| Crystal | Method | Remark | Result |
|---|---|---|---|
| cubic HoAs(100)/tetragonal ZnGeAs2(100) | r2SCAN+rVV10 with HSE06 band edges | this method failed a lab check: a barrier's change between two metals on one substrate; 4f levels left out | electron barrier 1.05 eV; hole barrier -0.0295 eV |
| InGaAs (68.75% In)/GaAsSb (37.5% Sb) grown on GaAs0.625Sb0.375(001) | HSE06 + spin-orbit coupling | - | electron barrier from the first layer into the second 0.507 eV; hole barrier from the first layer into the second -0.234 eV; theoretical first layer's gap 0.493 eV; theoretical second layer's gap 0.766 eV |
| cubic TiN(100)/hexagonal CdSe(10-10) | r2SCAN+rVV10 with HSE06 band edges | this method failed a lab check: a barrier's change between two metals on one substrate | electron barrier -0.188 eV; hole barrier 1.65 eV |
| Pm-3m ZrRh3(111) on Fm-3m Au(111) | r2SCAN+rVV10 | - | work of separation 3.60 J/m²; shortest distance across 2.82 Å; contact potential -0.748 eV |
| rhombohedral Bi(01-12)/cubic BeS(110) | r2SCAN+rVV10 with HSE06 band edges | this method failed a lab check: a barrier's change between two metals on one substrate | electron barrier 1.02 eV; hole barrier 3.05 eV |
| Al3Pt on amorphous Al2O3 | r2SCAN with HSE06 band edges | a learned potential made the glass; doubtful | hole barrier 4.68 eV |
| orthorhombic Al4CO4(010)/orthorhombic SnS(100) | r2SCAN+rVV10 | - | work of separation 0.286 J/m²; shortest distance across 2.80 Å; interface dipole -0.261 eV |
| monolayer WSSe (Se side down) on IrO2(110) | r2SCAN+rVV10 | - | unrelaxed work of separation 0.627 J/m²; spacing 2.17 Å; work function of the contact 6.06 eV; change of vacuum level on adding the sheet -0.191 eV |